First-principles data

Calculations on the transition state of the gas-phase ligand exchange Ir(acac)(CO)2 + TiCl4 → IrCl(CO)2 + Ti(acac)Cl3 (singlet path, step 2 of 2; acac: acetylacetonate) with ωB97X-D3(BJ) yield a Ir-O distance (bond that the reaction breaks) of 2.28 Å, a Ir-O Mayer bond order (bond that the reaction breaks) of 0.11, a Ti-Cl distance (bond that the reaction breaks) of 2.46 Å, a Ti-Cl Mayer bond order (bond that the reaction breaks) of 0.66, a Ir-Cl distance (bond that the reaction forms) of 2.39 Å and a Ir-Cl Mayer bond order (bond that the reaction forms) of 0.47. With ωB97X-D3(BJ), we obtain for the reactant complex of the gas-phase protolysis Ir(acac)(CO)2 + (CH3)2NNH2 → Ir(CH3N(CH3)NH)(CO)2 + Hacac (singlet; Hacac: acetylacetone (enol), acac: acetylacetonate) a Ir-O distance (bond that the reaction breaks) of 2.04 Å, a Ir-O Mayer bond order (bond that the reaction breaks) of 0.95, a H-N distance (bond that the reaction breaks) of 1.02 Å, a H-N Mayer bond order (bond that the reaction breaks) of 0.99, a Ir-N distance (bond that the reaction forms) of 4.19 Å and a Ir-N Mayer bond order (bond that the reaction forms) of 0.00.